Calculated properties

We ran hybrid DFT (HSE06) on Rb-site Ca in tetragonal Rb2HgSnTe4 (I-42m, #121) (1 in 8) and found that its computed widest gap near the Fermi level is 1.053 eV and its computed gap between filled and empty levels is 0.000 eV.

When β-strontium cyanamide (R-3m, #166) is calculated with N12-SX, the computed widest gap near the Fermi level is 4.374 eV and the computed gap between filled and empty levels is 4.374 eV.

We ran DD-RSH-CAM on a neutral vacant Se site in monoclinic NaInSeTe (Cc, #9) (32-atom cell) and found that its computed widest gap near the Fermi level is 2.721 eV and its computed gap between filled and empty levels is 2.721 eV.

When O-site F (site 4 of 4) in monazite-type calcium selenate (1 in 16) is calculated with r²SCAN+D3(BJ), the computed widest gap near the Fermi level is 2.897 eV and the computed gap between filled and empty levels is 1.110 eV.

When orthorhombic Cu2GeS2Te (Imm2, #44) is calculated with hybrid DFT (HSE06), the computed widest gap near the Fermi level is 1.077 eV and the computed gap between filled and empty levels is 1.077 eV.

When orthorhombic RbCu2I3 (Pnma, #62) is calculated with hybrid DFT (HSE06), the computed widest gap near the Fermi level is 3.507 eV and the computed gap between filled and empty levels is 3.507 eV.

When O-site S (next to 1 Si) in tetragonal tribarium silicate (Ba3SiO5) (I4/mcm, #140) (1 in 20) is calculated with hybrid DFT (HSE06), the computed widest gap near the Fermi level is 4.994 eV and the computed gap between filled and empty levels is 4.994 eV.

When MnNiF6 (R-3) is calculated with PBE0, the computed widest gap near the Fermi level is 4.316 eV, the computed gap between filled and empty levels is 4.316 eV and the largest spin moment on one atom is 2.940 μB.

When tetragonal indium tantalate (InTaO4) (I41md, #109) is calculated with MVS, the computed widest gap near the Fermi level is 3.667 eV and the computed gap between filled and empty levels is 3.667 eV.

We ran evGW@r²SCAN on Se-site Cl (site 1 of 3) in triclinic selenium monosulfide (SeS) (P1, #1) (1 in 12) (remark: doubtful) and found that its computed widest gap near the Fermi level is 1.516 eV.

When In substituting for Al (site 2 of 2) in Ga3AlSe4 (P3m1) (12.5% In) is calculated with LC-ωPBE, the computed widest gap near the Fermi level is 6.194 eV and the computed gap between filled and empty levels is 6.194 eV.

We ran r²SCANh on trigonal Ga2Al4AsSb5 (P3m1, #156) and found that its computed widest gap near the Fermi level is 1.084 eV and its computed gap between filled and empty levels is 1.084 eV.